DFT results

At the DFT-r2SCAN level, arsenic on the silicon site next to a hydrogen interstitial defect in 4H-SiC (hexagonal Si site, spin moment 0 μB in charge state +2 and 1 μB in charge state +1, metastable in charge state +1) (remark: a lower electronic state was found; one charge is never the lowest (negative U); the pair isn't bound at some charges; one vibration describes it poorly; such values missed their lab check) shows a Huang Rhys factor (charge +2, from the geometry of charge +1) of 17, an effective phonon energy (charge +2, along the +2/+1 configuration coordinate) of 141 meV and an effective phonon energy (charge +1, along the +2/+1 configuration coordinate) of 73 meV.
At the DFT-r2SCAN level, Al on Ga's site next to a vacancy of O in beta-Ga2O3 (space group C2/m) (on the O site with 3 Ga neighbours at a mean 1.91 Å and the Ga site with 6 O neighbours at a mean 2.00 Å, net spin 0 μB at charge +2 and 1 μB at charge +1, in a metastable form at charge +2) (remark: one charge is never the lowest (negative U); the pair isn't bound at some charges; one vibration describes it poorly; such values missed their lab check) shows a Huang Rhys factor (charge +2, from the geometry of charge +1) of 89, an effective phonon energy (charge +2, along the +2/+1 configuration coordinate) of 17 meV and an effective phonon energy (charge +1, along the +2/+1 configuration coordinate) of 22 meV.
According to HISS, carbon on the oxygen site next to silicon on the hafnium site in m-HfO2 (O site with 4 Hf ligands, mean bond length 2.20 Å, net spin moment 0 μB when the charge is 0 and 1 μB when it is -1) (remark: it has rearranged away from the named sites; one charge is never the lowest (negative U); a lower electronic state was found; one vibration describes it poorly; such values missed their lab check) has a Huang Rhys factor (charge 0, from the geometry of charge -1) of 40, an effective phonon energy (charge 0, along the 0/-1 configuration coordinate) of 51 meV and an effective phonon energy (charge -1, along the 0/-1 configuration coordinate) of 37 meV.